[DFT (r2SCAN)] RbLiO in Pnma, #62, (001) face, outermost layer Rb, subsurface O, from the bulk band edges: IP = 2.04 eV
[DFT (r2SCAN)] double perovskite Sr2InNbO6 in P21/c, #14, (001) face, outermost layer 2 O, subsurface InNb, from the bulk band edges: IP = 6.29 eV
[DFT (r2SCAN)] La3CuO2S3 in Pnma, #62, (100) face, outermost layer S, subsurface LaO, from the bulk band edges: IP = 4.70 eV
[DFT (r2SCAN)] alpha-Ca(BH4)2 in Fddd, #70, (011) face, outermost layer H, subsurface B, 3 H and Ca, from the bulk band edges: IP = 8.36 eV
[hybrid DFT (HSE06)] Ba2CaMoO6 in Fm-3m, (100) surface, ending in O over 2 Ba, from the bulk band edges: IP = 5.37 eV
[hybrid DFT (HSE06)] Cd2BeO3 in Cmc21, (100) surface, ending in O over Cd, from the bulk band edges: IP = 6.27 eV
[r2SCAN+U] Hf2MoO6 in P-1, #2, (010) face, outermost layer Hf, subsurface O, from the bulk band edges: IP = 6.38 eV
[hybrid DFT (HSE06)] Y2ZrS5 in Pnma, (110) surface, ending in S over 2 S, from the bulk band edges: IP = 6.16 eV
[hybrid DFT (HSE06)] LaErS3 in P21/m, (001) surface, ending in S over Er, from the bulk band edges (remark: 4f levels left out): IP = 5.65 eV
[DFT (r2SCAN)] monoclinic Na2CO3, (001) face, outermost layer a half layer of Na, subsurface O, from the bulk band edges: IP = 4.04 eV
[hybrid DFT (HSE06)] Sr2TmTaO6 in P21/c, #14, (001) face, outermost layer O, subsurface 2 Sr, from the bulk band edges (remark: 4f levels left out): IP = 5.23 eV
[hybrid DFT (HSE06)] Be2SnSiP4 in I-4, #82, (101) face, outermost layer Be, subsurface P and Sn, from the bulk band edges: IP = 5.58 eV
[hybrid DFT (HSE06)] AgV(SO4)2 in R-3, #148, (10-14) face, outermost layer O, subsurface O and O, from the bulk band edges: IP = 7.88 eV
[r2SCAN+U] Ba2VO(PO4)2 in C2/c, #15, (20-1) face, outermost layer a half layer of Ba2O2, subsurface OP, 2 O, VO, 2 O, OP, Ba2O2 and OP, from the bulk band edges: IP = 4.84 eV
[hybrid DFT (HSE06)] NaMoSbO5 in P21/c, (110) surface, ending in O over O, O, Mo and MoSbO, from the bulk band edges: IP = 8.39 eV
[hybrid DFT (HSE06)] CuGaTeSe in Cc, #9, (110) face, outermost layer Cu, subsurface Te, from the bulk band edges: IP = 5.15 eV